Computed values

HSE06 gives In at the Al position (InAl) in orthorhombic Ti3AlB4 in Pmmm, No. 47 (1 of 4 replaced) a substitutional energy of 1.2 eV.

r2SCAN predicts that a (110)-oriented surface of orthorhombic TiV3 in Cmcm, No. 63 (d_slab = 9.9 Å) has a calculated band gap of 0.0 eV.

rev-vdW-DF2 predicts that Zr2VCN2 in P3m1 has a mean density of states in a window of roughly ±0.4 eV centred on E_F of 0.428 states/eV per atom.

PBEsol predicts that Rb substituting for Sr in Sr2AlNbO6 in Fm-3m (1 in 8) has a substitutional energy of 4.9 eV.

HISS gives a neutral W vacancy in a sheet of WMoSeTe3 (36-atom cell) (remark: doubtful) an ionization energy of 5.1 eV.

LDA predicts that the neutral Se vacancy (VSe) in orthorhombic Cd6SSe2Te3 in C222, No. 21 (24-site supercell, all Δμ = 0 relative to the elemental phases) (remark: doubtful: it includes the strain energy of another functional's geometry) has a defect formation energy of 3.0 eV.

PBEsol gives a (10-10)-oriented surface of trigonal Hf4In2BN in P-3m1, No. 164 (d_slab = 8.6 Å) a surface energy per unit area of 2.4 J m⁻².

PBEsol gives a (11-20)-oriented surface of rhombohedral Cd4ZnS5 in R3m, No. 160 (d_slab = 6.1 Å) a surface energy per unit area of 0.4 J m⁻².

PBEsol gives Sn substituting for Sb (8-fold site) in CuZr2Sb3 in P-4m2 (1 in 12) a mean density of states in a window of roughly ±0.4 eV centred on E_F of 0.587 states/eV per atom.

PBEsol predicts that Br at the O position (BrO) (site 3 of 4) in orthorhombic lanthanum orthotantalate (1 of 16 replaced) has a lattice constant a of 3.962 angstrom, a b of 14.95 angstrom, a c lattice constant of 5.818 angstrom, an avg. dopant–NN distance of 2.524 angstrom and a relative change in volume per atom of 6.438 %.

HSE06 gives the (101) surface of Ta4GeSi in P4/mcc (5.9 Å film) a mean density of states in a window of roughly ±0.2 eV centred on E_F of 0.623 states/eV per atom.

CHGNet 0.3.0 (machine-learned potential) gives a (001)-oriented surface of monoclinic nickel tungsten oxide in P2_1/c, No. 14 (d_slab = 7.5 Å) (remark: doubtful: the cell's symmetry or starting geometry may have kept it from a lower structure) a surface energy per unit area of 0.8 J m⁻².

HISS predicts that a (100) surface slab of YNi2Zn4 (thickness: approx. 10 Å, indexing: ordered cell, substitution: Ag for outermost Zn) has a work function Φ of 4.0 eV.

PET-OMat-S (machine-learned potential) predicts that a (100)-oriented surface of tetragonal Sr4Sb2N in I4/mmm, No. 139 (d_slab = 12.6 Å) has a surface energy per unit area of 0.6 J m⁻².

r2SCAN+SOC gives a (001)-oriented surface of tetragonal LaIr4Ge6 in I-42m, No. 121 (d_slab = 8.9 Å) a mean density of states in a window of roughly ±0.2 eV centred on E_F of 0.408 states/eV per atom.

r2SCAN predicts that the neutral Al vacancy (VAl) in monoclinic GaAlAs2 in Cm, No. 8 (40-atom host supercell) has a mean density of states in a window of roughly ±0.4 eV centred on E_F of 0.389 states/eV per atom.